First-principles data

DFT-PBEsol gives CaReF6 (R-3) (remark: doubtful: this method may have relaxed the cell to another structure than the given one; without LO-TO splitting) a highest Γ-point phonon frequency of 658 1/cm.
DFT-HSE06 predicts that Cs2Rb2OIBr (I4mm) has a calculated electronic band gap of 2.21 eV.
vdW-DF3-opt1 gives ordered Mg0.75Cd0.25O (Pmmm) (under uniaxial strain of +1.5% in the [100] direction, other dimensions fixed) a total energy per atom referenced to zero strain of 1.877 meV per atom and an axial stress under uniaxial loading (tensile positive) of 4.105 GPa.
DFT-PBEsol gives V2NiSi2 (Immm) a DOS within ~0.2 eV of E_F of 0.516 states/eV per atom, a modulus of rigidity (Hill average) of 116.5 GPa, an aggregate Young's modulus Y (VRH) of 293.6 GPa, a Voigt-Reuss-Hill Poisson ratio ν_VRH of 0.260, a longitudinal acoustic velocity (polycrystalline average) of 7.856 km/s and a transverse wave speed c_T in a polycrystalline solid of 4.476 km/s.
DFT-HSE06 predicts that SnHg4Se2Te3 (Cm) (remark: doubtful: it includes the strain energy of another functional's geometry) has an E_form of -0.19 eV per atom.
DFT-PBEsol predicts that Ga3BP4 (P-4m2) ((001) in-plane biaxial strain of +1.5%) has a total energy per atom referenced to zero strain of 4.153 meV per atom and a mean biaxial stress (tension positive) of 2.451 GPa.
PET-MAD-S 1.6 (machine-learned potential) predicts that ordered In0.5Al0.5S (C2) (remark: doubtful: it relaxed to a cell whose proportions differ from the given one's by over 8%) has an E_form of -0.94 eV per atom.
DFT-PBEsol predicts that MgCd2ZnO4 (R3m) has an E_form of -1.49 eV per atom.
DFT-HSE06 gives Rb2PdSeS (C2/m) a modulus of rigidity (Hill average) of 15.10 GPa, an aggregate Young's modulus Y (VRH) of 38.94 GPa, a highest Γ-point phonon frequency of the simulation cell of 296.4 1/cm, a ΔH_mix relative to Rb2PdS2 (Immm) and Rb2PdSe2 (Immm) of 6.257 meV per atom, a Voigt-Reuss-Hill Poisson ratio ν_VRH of 0.289 and a longitudinal acoustic velocity (polycrystalline average) of 3.340 km/s.
MACE-MPA-0 (machine-learned potential) predicts that GaSiP (R3m) has an E_form of -0.26 eV per atom.
rVV10 predicts that WOF3 (Cmcm) ((100) in-plane biaxial strain of +1.6%) (remark: without LO-TO splitting) has a highest Γ-point phonon frequency of 758 1/cm.
DFT-HSE06 predicts that LaAlSeS (Pm) (+1.6% biaxial strain in the (001) plane) has a calculated electronic band gap of 0.84 eV.
DFT-r2SCAN predicts that In4N3Sb (R3m) has an E_form of 0.05 eV per atom.
vdW-DF2 gives La4Ni4As2SbP (Imm2) a volume per atom of 23.0 Å3/atom.
DFT-r2SCAN gives Ti2Ni2Pd (C2/m) (remark: doubtful: it relaxed to a cell whose proportions differ from the given one's by over 8%) a calculated electronic band gap of 0.00 eV.
DFT-HSE06 predicts that BaZnCu2P2 (P-3m1) has an E_form of -0.51 eV per atom.